First-principles data

[HSE] PbSnCd2As2Sb2 (space group P1) (remark: doubtful: it includes the strain energy of another functional's geometry): CdSnAsSb–CdPbAsSb mixing energy (Cc endmembers as reference) = 0.239 meV atom⁻¹